Simulation summary

* hydroxylated monoclinic HfO$_{2}$($\bar{1}$11) surface (2.3 terminal OH/nm², 2.3 bridging OH/nm²), Ti atom (bonded to 4 F, and to 2 O of the surface) of intact adsorbed TiF4, coverage = 0.76/nm2: r²SCAN+rVV10 Ti-F bond length (min) 1.78 angstrom, largest bond length d(Ti–F) 1.96 angstrom, length of the shortest bond from titanium to surface oxygen 2.00 angstrom, longest Ti–O(surf) bond length 2.03 angstrom, Δz above the uppermost heavy atom of the adsorbate-free surface 0.7 angstrom